Crystal  Symmetry  System  Method  Remark  Modulus of rigidity at low strain [GPa]
LiTaO₃ (lithium tantalate)  R3c, rhombohedral  LiNbO₃-type phase, under pure shear stress on (0001) along [1-100]  r²SCAN  -  99
Pt  Fm-3m  in shear on (001) along [100], other stresses relaxed  r²SCAN  a lower, probably false magnetic state was set aside  51